compound; symmetry; case; method; result; experimental value
NaS; Fm-3m; at 6 GPa; DFT (PBEsol); calculated band-gap energy 0.00 eV; -
In2Al3P4As; R3m; -; MACE-MPA-0 (machine-learned potential); average volume per atom 23.4 Å3/atom; -
hexagonal NbSi2; -; -; r2SCAN meta-GGA; electronic density of states near the Fermi level (within about 0.2 eV) 0.362 states/eV per atom; -
InGaAl2P4; Pmm2; -; MACE-MPA-0+D3(BJ) (machine-learned potential); ΔE_f -0.43 eV per atom; -
cubic AlLaO3; Pm-3m; -; r²SCAN+D3(BJ)-ATM+SOC; conduction-band effective mass 0.55 m0; -
CsCl-type LiAg; Pm-3m; +1% uniaxial strain along [110]; DFT (PBEsol); "theoretical density 6.319 g/cc; average nearest-neighbor distance ⟨d_NN⟩ 2.689 angstrom; shortest Ag–X distance (X in the first shell) 2.689 angstrom; maximum first-shell bond length around silver 2.703 angstrom; mean ε_trans -0.314 %"; unstrained LiAg (CsCl type, Pm-3m): density 5.99 g/cm³
Al8Te4Se3S; P3m1; -2.4% (0001) biaxial strain; DFT-LDA; calculated direct band gap 1.214 eV; -
Pd3HgC; Pm-3m; -; revPBE; electronic density of states near the Fermi level (within about 0.2 eV) 0.707 states/eV per atom; -